K1 O6 Rb3 S1 Se1 in P3m1 | HSE06 (remark: doubtful: it includes the strain energy of another functional's geometry) | formation energy referenced to the P3m1 phases of K4SeSO6 and Rb4SeSO6: -11.73 meV/atom